Compound, Space group, Case, Functional, Remark, Formation enthalpy [eV]
BaCuF4, Cmc21, "neutral F vacancy (site 1 of 4), 24-atom cell, from the pure elements", GGA-PBEsol, -, 2.68
NbTi3Si4, Pmmm, "neutral Ti-on-Nb antisite, under +1% of biaxial strain in the (001) plane (on the ordered crystal's own axes), 32-atom cell, from the pure elements", GGA-PBEsol, -, -0.33
LiTi2O4, "I41/amd, No. 141", "neutral interstitial O, 28-site supercell, all Δμ = 0 relative to the elemental phases", GGA-PBEsol, -, -0.45
CdSnPAs, "R3m, No. 160", "neutral Sn monovacancy, 28-site supercell, all Δμ = 0 relative to the elemental phases", GGA-PBEsol, -, 1.33
InGaZnO4 (indium gallium zinc oxide), "R3m, No. 160", "neutral Ga-on-Zn antisite defect, 28-site supercell, all Δμ = 0 relative to the elemental phases", PBE+D3(BJ), doubtful: it includes the strain energy of another functional's geometry, -0.01
HfZrO4 (hafnium zirconate), "Pmmn, No. 59", "neutral Hf-on-Zr antisite defect, 48-site supercell, all Δμ = 0 relative to the elemental phases", GGA-PBEsol, doubtful, -0.30
TaNbN2, P-3m1, "neutral Ta vacancy, under +1.2% of biaxial strain in the (0001) plane, 32-atom cell, from the pure elements", PET-OMat-S (machine-learned potential), -, 0.92
half-Heusler LiMgAs, -, "neutral Li-on-Mg antisite defect, 48-site supercell, all Δμ = 0 relative to the elemental phases", WC, doubtful: it includes the strain energy of another functional's geometry, 0.80
NiAs2O6, "P-31m, No. 162", "neutral As monovacancy, 27-site supercell, all Δμ = 0 relative to the elemental phases", GGA-PBE, doubtful, 8.52
Cu, Fm-3m, "neutral O interstitial, 27-atom cell, from the pure elements", GGA-PBE, -, 0.28
MnNiP, "P-62m, No. 189", "neutral P-on-Mn antisite defect, 27-site supercell, all Δμ = 0 relative to the elemental phases", GGA-PBE, -, 2.51
α-LiAlO2, R-3m, "neutral F interstitial, under -0.75% of biaxial strain in the (0001) plane ({111} on the underlying cubic axes), 28-atom cell, from the pure elements", GGA-PBEsol, -, 2.42